First-principles data

compound	functional	Hirshfeld charge on V in the product [e]
vapor-phase H$_{2}$O addition to VOCl$_{3}$ producing V(OH)$_{2}$Cl$_{3}$	ωB97X-D3(BJ)	0.45